DFT results

| crystal | symmetry | theory | remark | result |
|---|---|---|---|---|
| LaMg9Rh3 | C2/m | r2SCAN meta-GGA | - | Mg–Rh nearest-neighbor distance 2.69 angstrom; La–Mg nearest-neighbor distance 3.25 angstrom |
| C16H12Br2F2S2 | P-1 | r²SCAN+rVV10 | - | C–H nearest-neighbor distance 1.08 angstrom; C–F nearest-neighbor distance 1.35 angstrom; C–C nearest-neighbor distance 1.38 angstrom; C–S nearest-neighbor distance 1.82 angstrom; C–Br nearest-neighbor distance 1.91 angstrom |
| Ti3Co2Ni | P-3m1 | r2SCAN meta-GGA | - | E_f -0.37 eV/atom |
| BaTe2 | C2/m | r²SCAN+rVV10 | elastically unstable | stiffness matrix element C11 42.3 GPa; stiffness matrix element C12 7.0 GPa; stiffness matrix element C13 2.5 GPa; stiffness matrix element C22 54.5 GPa; stiffness matrix element C23 21.8 GPa; stiffness matrix element C33 54.4 GPa |
| Ti10Ga3Sb3 | P-62m | r2SCAN meta-GGA | - | average volume per atom 17.5 Å³/atom |
| LaZrGe3 | P63/mmc | r2SCAN meta-GGA | - | unscreened plasma energy of the conduction electrons 3.12 eV; energy of the lowest plasmon mode 15.35 eV; solar absorptance of an opaque sample 48 %; T_vis of a 10 nm film 21 %; hyperbolic spectral bandwidth Δ(ħω) 0.00 eV; absorptive part ε2 of the interband dielectric function averaged from 800 to 2500 nm 26 |
| TlSnVF6 | P1 | r²SCAN+U | - | conduction-band density-of-states effective mass 13 m0; electron effective density of states (Nc) at 300 K 1.1e+21 cm⁻³; ΔE to next CB (same spin) 1.12 eV; ΔE from CBM to opposite-spin CBM 1.22 eV; mh* 14 m0; density of states effective mass of holes 10 m0 |
| Na2Sr6Rh | Fm-3m | r2SCAN meta-GGA | - | Sr–Rh nearest-neighbor distance 2.91 angstrom; Na–Sr nearest-neighbor distance 4.22 angstrom |